Calculated properties

When NO3Cl (P212121) is calculated with HSE, the calculated least direct gap is 5.00 eV.